DFT results

According to PBEsol, Pb on the Ga site (PbGa) in GaAlNP [P3m1] (under +2% of biaxial strain in the (0001) plane (on the ordered crystal's own axes), 1 in 9) has a lattice constant a of 3.526 angstrom, a cell parameter along the c axis of 5.838 angstrom, an average nearest-neighbor distance at the doped site of 2.299 angstrom and a relative variation of the volume per atom of 1.619 %.
At the PBE level, Mg2CdZn3O6 [Cm] shows a lattice constant a of 12.17 angstrom, a b-axis length of 3.345 angstrom, a cell parameter along the c axis of 7.932 angstrom, a crystallographic density Dx of 4.815 g cm⁻³, a mean NN distance of 2.013 angstrom and a β angle of the conventional unit cell of 104.5 deg.
According to r2SCAN, CrMnSb2 [Pnnm] has a lattice constant a of 6.008 angstrom, a b-axis length of 7.024 angstrom and a cell parameter along the c axis of 4.074 angstrom.
At the PBEsol level, TaNbC2 [P-6m2] shows a lattice constant a of 3.684 angstrom and a cell parameter along the c axis of 4.390 angstrom.
According to PBEsol, Mn2FeSn [Ama2] has a lattice constant a of 4.225 angstrom, a b-axis length of 9.309 angstrom, a cell parameter along the c axis of 5.371 angstrom, a crystallographic density Dx of 8.943 g cm⁻³, a mean NN distance of 2.483 angstrom and a closest atom–atom distance of 2.410 angstrom.
At the PBEsol level, Co2NiSi6 [P-3m1] shows a lattice constant a of 3.774 angstrom and a cell parameter along the c axis of 9.192 angstrom.
At the PBE+D3(BJ) level, HfTaSe4 [P2/m] shows a lattice constant a of 6.078 angstrom, a b-axis length of 3.562 angstrom, a cell parameter along the c axis of 6.193 angstrom, a crystallographic density Dx of 8.364 g cm⁻³, a mean NN distance of 2.613 angstrom and a β angle of the conventional unit cell of 90.11 deg.
According to PBE, PtNi3Al4 [P4/mmm] has a lattice constant a of 5.896 angstrom and a cell parameter along the c axis of 2.945 angstrom.
According to r2SCAN, SnSi5N8 [Pm] has a lattice constant a of 7.715 angstrom, a b-axis length of 2.985 angstrom and a cell parameter along the c axis of 7.855 angstrom.
At the PBEsol level, RhCuAl2 [Pmm2] shows a lattice constant a of 2.969 angstrom, a b-axis length of 5.960 angstrom and a cell parameter along the c axis of 8.829 angstrom.
At the rev-vdW-DF2 level, Sb on the Sn site (SbSn) (site 3 of 3) in CuSn3O4 [P4mm] (1 in 12) shows a lattice constant a of 3.870 angstrom, an average distance from the dopant site to its 4 nearest neighbors of 2.117 angstrom and a relative variation of the volume per atom of 0.111 %.
According to PBEsol, Mn substituting for Co in CoNiSi4 [R-3m] (1 in 4) has a lattice constant a of 3.780 angstrom, a cell parameter along the c axis of 18.53 angstrom, an average distance from the dopant site to its 8 nearest neighbors of 2.298 angstrom and a relative variation of the volume per atom of 0.676 %.
At the PBE level, In substituting for Ga in Ga2Al3 [C2/m] (1 in 12) shows a lattice constant a of 9.446 angstrom, a b-axis length of 2.975 angstrom, a cell parameter along the c axis of 7.230 angstrom, an average distance from the dopant site to its 12 nearest neighbors of 2.998 angstrom and a relative variation of the volume per atom of 1.887 %.
According to PBEsol, Mn on the Cd site (MnCd) in hexagonal CdTe (under +1.6% of biaxial strain in the (0001) plane, 5.56% Mn) has a lattice constant a of 4.642 angstrom, a cell parameter along the c axis of 7.420 angstrom, an average distance from the dopant site to its 4 nearest neighbors of 2.711 angstrom and a relative variation of the volume per atom of -0.501 %.
At the PBE+D3(BJ) level, S on the I site (SI) (site 1 of 2) in beta-BiI (1 in 12) shows a lattice constant a of 14.31 angstrom, a b-axis length of 4.333 angstrom, a cell parameter along the c axis of 10.57 angstrom, an average distance from the dopant site to its 2 nearest neighbors of 2.615 angstrom and a relative variation of the volume per atom of -2.606 %.
According to PBEsol, TiGeO4 [Cmmm] has a lattice constant a of 6.405 angstrom, a b-axis length of 6.431 angstrom and a cell parameter along the c axis of 2.893 angstrom.